Computed values

formula	space group	case	theory	remark	surface formation energy [J/m^2]
Pb2SeO4F2(0 0 1) surface	C2/c	t_film = 8.3 Å	TM	doubtful: it includes the strain energy of another functional's geometry	0.4
Pd7SnGe2(1 0 0) surface	I4/mmm	t_film = 8.0 Å	r²SCAN+SOC	doubtful: it includes the strain energy of another functional's geometry	1.3
Y2Ni2Ga	Immm	(010) surface, 7.9 Å film	r²SCAN+rVV10	-	1.6
B4CO4(1 1 0) surface	I-4	t_film = 12.1 Å	hybrid DFT (HSE06)	-	1.2
Pd4AuIn	C2/m	(100) surface, 8.4 Å film	DFT (LDA)	doubtful: it includes the strain energy of another functional's geometry	2.0
Ir2In5(0 0 1) surface	C2/c	t_film = 3.8 Å	DFT (r2SCAN)	-	1.0
CaZnPtGe2(1 0 0) surface	I-4m2	t_film = 6.2 Å	PET-OMat-S (machine-learned potential)	-	0.8
MgCuAs(11-20) surface	P3m1	t_film = 8.2 Å	HSE03	doubtful: it includes the strain energy of another functional's geometry	0.8
C40 VSi2	P6222	(11-20) surface, 9.8 Å film	DFT (r2SCAN)	-	2.3
PtNi2(0 1 0) surface	C2/m	t_film = 7.3 Å	DFT (r2SCAN)	-	2.3
Bi3AsSe2(0 1 0) surface	C2/c	t_film = 6.9 Å	HISS	doubtful: it includes the strain energy of another functional's geometry	0.4
Mn5Co6Si	Immm	(001) surface, 5.9 Å film	DFT (r2SCAN)	doubtful	2.7